First-principles data

We ran DFT (PBEsol) on AlCd2LiS4 in I-42m and found that its θD from the mean sound velocity is 273.2 K.
When KLi2Sb in R-3m is calculated with DFT (PBEsol), the θD from the mean sound velocity is 250.6 K.
We ran BEEF-vdW on KS2Sc in P-3m1 and found that its θD from the mean sound velocity is 384.0 K.
When IrMo in P4/mmm is calculated with DFT (r2SCAN), the θD from the mean sound velocity is 463.4 K.